amorphous InGaZnO4 (cooled at 270 K/ps), In atom (neighbours O at 2.11, 2.20, 2.22 and 2.49 Å; nearest metal Zn at 2.80 Å; 3.05 Å from the defect) with the most spin in its sphere at an O vacancy holding one H (charge 0; as H on metal; the missing O was bonded to 2 In and 2 Zn; nearest metals Zn at 1.7 Å, Zn at 1.7 Å, In at 2.7 Å, Ga at 3.0 Å and In at 3.2 Å)
functional: HSE06 on r2SCAN geometries
remark: not checked against measurements; a learned potential made the glass; the structure isn't a minimum in HSE06; it may ionize in a larger cell; this method's Ga and In couplings were 30 to 70% too small in two measured radicals; the isotropic part lacks core polarization; this form is never the stable one in HSE06
¹¹⁵In isotropic hyperfine coupling constant: 6205 MHz
A$_{min}$(¹¹⁵In) (hyperfine principal value of smallest magnitude): 6114 MHz
¹¹⁵In hyperfine coupling tensor principal component (intermediate in magnitude): 6121 MHz
largest-magnitude eigenvalue of the In-115 hyperfine matrix: 6378 MHz

splitting of a free ScCl$_{2}$(SH) molecule into neutral ScCl(SH) and Cl fragments
functional: B2GP-PLYP-D3(BJ)//ωB97X-D3(BJ)
remark: not checked against measurements
bond cleavage energy at 0 K: 5.26 eV

amorphous Si2N2O with 1.7 NH2, 3.4 OH and 3.4 NH per nm², etch step (*NH)2(*O)SiF + HF(g) + HF(g) → (*NH)(*O)SiF2 + *NH2 + HF(g) (HF breaking the Si-N back bond, with a second HF as the proton's relay), at the Si that starts bonded to F at 1.59, O at 1.64, N at 1.69 and N at 1.71 Å, whose 1.71 Å bond breaks, 1.18 nm² cell
functional: r2SCAN+rVV10
remark: one patch of a glass that a learned potential made; one site of one small amorphous model; the surface is metastable, as it has a lower form
pre-reaction highest occupied energy level of the slab with respect to vacuum: -5.53 eV
slab LUMO energy vs. vacuum before the reaction step: -1.09 eV

(0001) surface of β-Si$_{3}$N$_{4}$ bearing 6.0 NH$_{2}$ and 6.0 NH per square nanometer, gain peak (mostly the symmetric N-H stretch of weakly hydrogen-bonded NH2 bonded to Si) in the infrared difference spectrum (after less before, reacting groups only, field normal to the surface, 20 cm-1 line width) of the step N-H* + SiMe3Cl → N-SiMe2Cl* + CH4, simulation cell of 1.5 nm²
functional: r2SCAN+rVV10
remark: such values missed their lab check in r2SCAN+rVV10; the product may have lower forms
harmonic wavenumber: 3491 cm⁻¹

the aqueous equilibrium C10H14N2O8²⁻ ⇌ C10H13N2O8³⁻ + H⁺, ligand, in any protonation state: ethylenediaminetetraacetate
functional: ωB97M-V/SMD//B3LYP-D4 with no outer waters and a literature proton hydration energy
remark: this method missed its lab check; the method's mean absolute error on like measurements is 3.0 log units
acid dissociation constant (pKa) at 25 °C: 10.9
Δ$_{r}$G⦵(25 °C): 62.0 kJ mol⁻¹

reaction HCl* → Cl* + H* on Al-terminated θ-CuAl2(001) precovered with 5.5 Cl per nm², A = 1.46 nm²
functional: rev-vdW-DF2
remark: this method missed its lab check on clean surfaces' barriers
reverse activation barrier from the separately adsorbed products: 1.19 eV

amorphous SiO$_{2}$ with a methylated surface, used as a model of SiOCH, having 2.8 Si-CH$_{3}$ and 1.4 OH per square nanometer, bis(acetylacetonato)dicarbonylruthenium adsorbed, supercell area of 1.45 nm²
functional: r2SCAN+rVV10
remark: not checked against measurements; one patch of a glass that a learned potential made; the slab may have a lower form
non-dissociative adsorption energy (negative if bound): -1.08 eV

amorphous In-Ga-Zn oxide (In:Ga:Zn = 4:2:3), In atom (with a share of the trapped electrons; neighbours O at 2.12, 2.24, 2.30, 2.47 and 2.52 Å; nearest metal In at 3.07 Å; 2.64 Å from the defect) at interstitial H (charge -1; as a hydroxyl; nearest metals In at 2.3 Å, Zn at 2.5 Å, In at 2.6 Å, Zn at 2.8 Å and In at 2.9 Å)
functional: LAK on r2SCAN geometries
remark: such values missed their lab check, which had only other elements; a learned potential made the glass; metals trap two of the electrons, and in HSE06 such forms are almost never as stable as charge +1; includes a lasting rearrangement of the glass
quadrupole coupling constant C_Q of ¹¹⁵In: -267 MHz
EFG asymmetry parameter η: 0.21